Calculated properties

When PtRh₅Zr₆ [Immm, No. 71] is calculated with DFT (r2SCAN), the interband part of Im ε(ω) at a photon energy of 3 eV is 11 and the interband part of Im ε(ω) at a photon energy of 5 eV is 12. When PtIr₂Fe [I4̄m2, No. 119] is calculated with DFT (r2SCAN), the interband part of Im ε(ω) at a photon energy of 3 eV is 22 and the interband part of Im ε(ω) at a photon energy of 5 eV is 7.2. We ran DFT (r2SCAN) on PdCu5Zn6 [Cmmm] and found that its interband part of Im ε(ω) at a photon energy of 3 eV is 9.6 and its interband part of Im ε(ω) at a photon energy of 5 eV is 5.9. We ran DFT (r2SCAN) on Y5Sn3S [P63/mcm] and found that its interband part of Im ε(ω) at a photon energy of 3 eV is 11 and its interband part of Im ε(ω) at a photon energy of 5 eV is 8.8. When W₂Nb₂Ta [Cmcm, No. 63] is calculated with DFT (r2SCAN), the interband part of Im ε(ω) at a photon energy of 0.5 eV is 69, the interband part of Im ε(ω) at a photon energy of 0.75 eV is 33, the interband part of Im ε(ω) at a photon energy of 1 eV is 20, the interband part of Im ε(ω) at a photon energy of 1.25 eV is 18, the interband part of Im ε(ω) at a photon energy of 1.5 eV is 21 and the interband part of Im ε(ω) at a photon energy of 2 eV is 21. We ran DFT (r2SCAN) on CaY2Cu9 [R-3m] and found that its interband part of Im ε(ω) at a photon energy of 3 eV is 7.9 and its interband part of Im ε(ω) at a photon energy of 5 eV is 5.7. We ran DFT (r2SCAN) on YAu4Al8Si [I4/mmm] and found that its interband part of Im ε(ω) at a photon energy of 3 eV is 18 and its interband part of Im ε(ω) at a photon energy of 5 eV is 7.3. We ran DFT (r2SCAN) on Mn₄ZrSi₂ [P4₂/mnm, No. 136] and found that its interband part of Im ε(ω) at a photon energy of 0.5 eV is 66, its interband part of Im ε(ω) at a photon energy of 0.75 eV is 44, its interband part of Im ε(ω) at a photon energy of 1 eV is 36, its interband part of Im ε(ω) at a photon energy of 1.25 eV is 31, its interband part of Im ε(ω) at a photon energy of 1.5 eV is 26 and its interband part of Im ε(ω) at a photon energy of 2 eV is 20. When TmPtAl [Pnma] is calculated with DFT (r2SCAN), the interband part of Im ε(ω) at a photon energy of 3 eV is 13 and the interband part of Im ε(ω) at a photon energy of 5 eV is 6.7. We ran r2SCAN+rVV10 on BiSbAs [C2/m, No. 12] and found that its interband part of Im ε(ω) at a photon energy of 0.5 eV is 51, its interband part of Im ε(ω) at a photon energy of 0.75 eV is 44, its interband part of Im ε(ω) at a photon energy of 1 eV is 44, its interband part of Im ε(ω) at a photon energy of 1.25 eV is 47, its interband part of Im ε(ω) at a photon energy of 1.5 eV is 39 and its interband part of Im ε(ω) at a photon energy of 2 eV is 34. When MoW₂V [Immm, No. 71] is calculated with DFT (r2SCAN), the interband part of Im ε(ω) at a photon energy of 3 eV is 20 and the interband part of Im ε(ω) at a photon energy of 5 eV is 23. When TiZr₄SiSb₂ [I4/mcm, No. 140] is calculated with DFT (r2SCAN), the interband part of Im ε(ω) at a photon energy of 3 eV is 13 and the interband part of Im ε(ω) at a photon energy of 5 eV is 12. When AlPt₄Mg₃ [P4/mmm, No. 123] is calculated with DFT (r2SCAN), the interband part of Im ε(ω) at a photon energy of 0.5 eV is 75, the interband part of Im ε(ω) at a photon energy of 0.75 eV is 51, the interband part of Im ε(ω) at a photon energy of 1 eV is 26, the interband part of Im ε(ω) at a photon energy of 1.25 eV is 22, the interband part of Im ε(ω) at a photon energy of 1.5 eV is 19 and the interband part of Im ε(ω) at a photon energy of 2 eV is 14. When InCo₄Sc [F4̄3m, No. 216] is calculated with DFT (r2SCAN), the interband part of Im ε(ω) at a photon energy of 0.5 eV is 103, the interband part of Im ε(ω) at a photon energy of 0.75 eV is 61, the interband part of Im ε(ω) at a photon energy of 1 eV is 35, the interband part of Im ε(ω) at a photon energy of 1.25 eV is 23, the interband part of Im ε(ω) at a photon energy of 1.5 eV is 20 and the interband part of Im ε(ω) at a photon energy of 2 eV is 23. When Al₂ZnY [Cmcm, No. 63] is calculated with DFT (r2SCAN), the interband part of Im ε(ω) at a photon energy of 0.5 eV is 59, the interband part of Im ε(ω) at a photon energy of 0.75 eV is 39, the interband part of Im ε(ω) at a photon energy of 1 eV is 31, the interband part of Im ε(ω) at a photon energy of 1.25 eV is 31, the interband part of Im ε(ω) at a photon energy of 1.5 eV is 31 and the interband part of Im ε(ω) at a photon energy of 2 eV is 27. We ran DFT (r2SCAN) on Ta₃Se₄ [P6₃/m, No. 176] and found that its interband part of Im ε(ω) at a photon energy of 3 eV is 10 and its interband part of Im ε(ω) at a photon energy of 5 eV is 11. We ran DFT (r2SCAN) on Sn₂PtLa [Immm, No. 71] and found that its interband part of Im ε(ω) at a photon energy of 0.5 eV is 42, its interband part of Im ε(ω) at a photon energy of 0.75 eV is 19, its interband part of Im ε(ω) at a photon energy of 1 eV is 19, its interband part of Im ε(ω) at a photon energy of 1.25 eV is 22, its interband part of Im ε(ω) at a photon energy of 1.5 eV is 19 and its interband part of Im ε(ω) at a photon energy of 2 eV is 19. When CrCo₂Ge [P4/mmm, No. 123] is calculated with DFT (r2SCAN), the interband part of Im ε(ω) at a photon energy of 3 eV is 24 and the interband part of Im ε(ω) at a photon energy of 5 eV is 11. When AlCuCa [Pbcm, No. 57] is calculated with DFT (r2SCAN), the interband part of Im ε(ω) at a photon energy of 0.5 eV is 113, the interband part of Im ε(ω) at a photon energy of 0.75 eV is 62, the interband part of Im ε(ω) at a photon energy of 1 eV is 37, the interband part of Im ε(ω) at a photon energy of 1.25 eV is 24, the interband part of Im ε(ω) at a photon energy of 1.5 eV is 23 and the interband part of Im ε(ω) at a photon energy of 2 eV is 14. When Zn₂Ru₂LaC [P4/mmm, No. 123] is calculated with DFT (r2SCAN), the interband part of Im ε(ω) at a photon energy of 0.5 eV is 23, the interband part of Im ε(ω) at a photon energy of 0.75 eV is 34, the interband part of Im ε(ω) at a photon energy of 1 eV is 34, the interband part of Im ε(ω) at a photon energy of 1.25 eV is 30, the interband part of Im ε(ω) at a photon energy of 1.5 eV is 21 and the interband part of Im ε(ω) at a photon energy of 2 eV is 16. We ran DFT (r2SCAN) on Ir₂FeTi [P4/mmm, No. 123] and found that its interband part of Im ε(ω) at a photon energy of 3 eV is 35 and its interband part of Im ε(ω) at a photon energy of 5 eV is 9.7. When Ir₃Nd₂Ge₅ [Ibam, No. 72] is calculated with DFT (r2SCAN), the interband part of Im ε(ω) at a photon energy of 3 eV is 14 and the interband part of Im ε(ω) at a photon energy of 5 eV is 11. When Ag₃IF₃ [C2/m, No. 12] is calculated with DFT (r2SCAN), the interband part of Im ε(ω) at a photon energy of 0.5 eV is 13, the interband part of Im ε(ω) at a photon energy of 0.75 eV is 6.1, the interband part of Im ε(ω) at a photon energy of 1 eV is 3.1, the interband part of Im ε(ω) at a photon energy of 1.25 eV is 3.6, the interband part of Im ε(ω) at a photon energy of 1.5 eV is 2.0 and the interband part of Im ε(ω) at a photon energy of 2 eV is 3.3. When ZnCu₃Pt₂ [Cmmm, No. 65] is calculated with DFT (r2SCAN), the interband part of Im ε(ω) at a photon energy of 3 eV is 11 and the interband part of Im ε(ω) at a photon energy of 5 eV is 5.8.